crystal & space group & case & theory & remark & result \\
\hline
KLi2Sb & Pmmn & - & TASK & - & hole mass (harmonic mean over directions) 0.490 m_e \\
In2Po5 & C2/m & sheet, 1 layer & rVV10 & - & ionization potential 4.78 eV \\
La2Cu2O5 & Pbam & Au substitutional on Cu, substituted fraction x = 1/8 & HSE06 & - & density of states within about 0.4 eV of the Fermi level 0.179 states/eV per atom \\
SrRh2O6 & P-31m & Ru substitutional on Rh, substituted fraction x = 1/6 & PBEsol & - & density of states within about 0.4 eV of the Fermi level 0.706 states/eV per atom; spin polarisation near the Fermi level -3.17 %; net spin moment of the cell 0.141 μB; largest spin moment on one atom 0.339 μB \\
SrPd2ZnGa & I-4m2 & neutral Ga interstitial, 25-atom supercell, elemental reference states & HSE06 & doubtful: it includes the strain energy of another functional's geometry & formation energy 0.85 eV \\
AgFeI4 & I-4 & - & PBEsol & not the ground state & shear modulus (Hill average) 4.86 GPa; Young's modulus (Hill average) 12.27 GPa; elastic constant C11 13.24 GPa; elastic constant C12 4.05 GPa; elastic constant C13 7.30 GPa \\
manganese thiochromite & P-1 & neutral Mn interstitial, periodic cell with 28 atoms & PBEsol+DMFT & - & largest lasting moment of a d shell in the paramagnet 4.443 μB; largest instantaneous moment of a d shell 4.511 μB \\
CsRb4F5 & C2/m & - & HSE06 & - & computed band gap 7.39 eV \\
(010) LaIrIn2 surface & Cmcm & 15.3 Å thick film & rev-vdW-DF2 & - & density of states within about 0.2 eV of the Fermi level 0.566 states/eV per atom \\
Y2SSeH2 & P-3m1 & - & HSE06 & - & computed widest gap near the Fermi level 2.783 eV; computed gap between filled and empty levels 2.783 eV \\
magnesium heptaboride & Imma & - & PET-OMAD-S+D3(BJ) (machine-learned potential) & - & formation energy -0.17 eV per atom \\
BaMg2P2 & I4/mmm & neutral Mg-on-P antisite, 45-atom cell, from the pure elements & AM05 & doubtful: it includes the strain energy of another functional's geometry & formation energy 3.66 eV \\
cubic rubidium trifluorocadmate & Pm-3m & Ag substitutional on Cd, substituted fraction x = 1/7 & DD-RSH-CAM & - & net spin moment of the cell 1 μB \\
(100) lanthanum oxide bromide surface & P4/nmm & 12.3 Å thick film & SevenNet-0 (machine-learned potential) & - & surface energy 0.61 J/m² \\
(11-20) delafossite ScAgO2 surface & R-3m & 8.0 Å thick film & HSE06 & - & electron affinity 1.99 eV \\
VCo4Al5 & P4/mmm & neutral Al-on-Co antisite (site 1 of 2), periodic cell with 40 atoms & r2SCAN & - & mean outward shift of the defect site's first shell of neighbours 0.100 Å; largest shift of a host atom 0.105 Å \\